Computed values

Compound, Symmetry, System, Functional, Remark, Relative energy vs. the sphalerite-type polymorph [meV atom⁻¹]
wurtzite BeTe, -, -, WC, -, 4.55
GaAs, "P6_3/mmc, No. 194", -, WC, doubtful: it includes the strain energy of another functional's geometry, 296.2
AlN, Fm-3m, -, PET-OMat-S (machine-learned potential), -, 156.6
GaP, "P6_3/mmc, No. 194", -, MACE-MPA-0 (machine-learned potential), -, 406.4
GaSb, "I-4m2, No. 119", -, SCAN, doubtful: it includes the strain energy of another functional's geometry, 222.2
rock salt AlAs, "Fm-3m, No. 225", -, PBE, doubtful: it includes the strain energy of another functional's geometry, 275.8
wurtzite MgTe, "P6_3mc, No. 186", -, PBEsol, -, -1.75
wurtzite BP, P63mc, -, r2SCAN, doubtful: it includes the strain energy of another functional's geometry, 13.80
ZnSe, "P6_3/mmc, No. 194", -, r²SCAN+D3(BJ), doubtful: it includes the strain energy of another functional's geometry, 304.9
rock salt ZnO, -, -, PBEsol, -, 103.4
2H-SiC, "P6_3mc, No. 186", input structure: wurtzite (B4), PBE, -, 5.58
2H-InAs, -, -, LDA, doubtful: it includes the strain energy of another functional's geometry, 9.53
wurtzite MgSe, -, -, LDA, doubtful: it includes the strain energy of another functional's geometry, -5.35
wurtzite GaN, P63mc, -, Stillinger-Weber (force field), -, 0.00
rock salt CdS, -, "input structure: Pmmn, No. 59", PBE+D3(BJ), -, 48.30
BAs, "Fm-3m, No. 225", -, PBEsol, doubtful: it includes the strain energy of another functional's geometry, 840.5
wurtzite ZnTe, -, -, PBE+D3(BJ), -, 6.30
wurtzite AlSb, "P6_3mc, No. 186", -, TPSS, -, 3.06
wurtzite InP, -, -, revPBE, doubtful: it includes the strain energy of another functional's geometry, 5.87
ZnS, "P6_3/mmc, No. 194", -, PBE, -, 338.4
wurtzite InSb, -, -, PET-MAD-S 1.6 (machine-learned potential), -, 10.95
wurtzite BeS, -, -, r2SCAN, -, 7.56
NiAs-type BeSe, -, -, GFN1-xTB (tight binding), -, 777.3